Simulation summary

Formula, System, Functional, Remark, Relative energy with respect to the polar structure [meV per 10-atom cell]
one-layer CuAlP2Se6 sheet adopting the CuInP2S6 structure, "nonpolar reference, fully relaxed", DFT (PBEsol), not checked against measurements, -22.95